Simulation summary

Formula, Case, Theory, net Bader charge of the adsorbate [e], "Adsorbate-induced work-function shift, Δφ [eV]"
MeCpH adsorbed on bare Cu(111), "coverage 1.14 per nm², intact", r²SCAN+rVV10, -0.04, -1.32